First-principles data

compound; space group; theory; remark; alloy formation enthalpy from the C2/m parent compounds PtTa2Se6 and PtTa2Te6 [meV per atom]
PtTa2Te5Se; Cm; SevenNet-0 (machine-learned potential); doubtful: it includes the strain energy of another functional's geometry; -1.660